First-principles data

- Sn6Sb2TeSe3 [P-1, no. 2]: DFT (r2SCAN) cell length a 4.309 Å, lattice parameter b 8.610 Å, length of lattice vector c 9.660 Å
- 2H-WS2 [P6_3/mmc, no. 194], point defect Zr_W, 1-in-8 replacement: r2SCAN+D3(BJ) cell length a 3.220 Å, length of lattice vector c 12.26 Å, doped-site bond distance d_avg, averaged over the 6 nearest neighbours 2.494 Å, volume change per atom 2.129 %
- HfNi2Si2 [I4/mmm, no. 139]: DFT (r2SCAN) cell length a 3.722 Å, length of lattice vector c 9.611 Å, theoretical density 8.783 g/cm^3, mean NN distance 2.370 Å, minimum distance between any two atoms 2.244 Å
- LaInPo2 [Amm2, no. 38], point defect Pb_In, 1-in-6 replacement: DFT (r2SCAN) cell length a 4.807 Å, lattice parameter b 4.552 Å, length of lattice vector c 12.43 Å, doped-site bond distance d_avg, averaged over the 7 nearest neighbours 3.327 Å, volume change per atom 0.623 %